1. yttrium bismuth sulfide (Y3Bi2S) in P-3m1, (11-20) face, 8.4 Å thick film: HSE calculated bandgap 0.00 eV
2. rubidium lutetium fluoride (Rb3LuF6) in C2/m: r²SCAN calculated bandgap 5.82 eV
3. BeZn2STe2 in P63mc, (10-10) surface, 6.9 Å film: HSE12+SOC calculated bandgap 2.66 eV
4. Ti2CoIrGe2 in Pmc21: HSE calculated bandgap 0.00 eV
5. ordered ZrS0.5Se1.5 in Pmn2_1, nanosheet, 4L: r2SCAN+D3(BJ) calculated bandgap 0.62 eV
6. Ti6C2N in P4_2/mnm: HSE12s calculated bandgap 0.00 eV
7. tin manganese telluride (Sn2MnTe4) in C2/m, (100) face, 6.8 Å thick film: HSE calculated bandgap 0.00 eV
8. strontium gallium arsenide (Sr3Ga2As4) in C2/c: r2SCAN0 calculated bandgap 2.18 eV
9. silver cadmium gallium selenide (AgCd2GaSe4) in Cm: GGA-PBEsol calculated bandgap 0.00 eV; vs expt.: AgCd2GaSe4 (phase not stated): band gap 1.74 eV (77 K, approximate value)
10. ZrAgAl in Cmcm, (100) surface, 9.3 Å film: HISS calculated bandgap 0.00 eV
11. Ba2CPNBr2 in Cm: HSE calculated bandgap 3.67 eV
12. mercury zinc telluride (HgZn2Te3) in P3m1, (11-20) face, 4.4 Å thick film: HSE06@PBE calculated bandgap 2.63 eV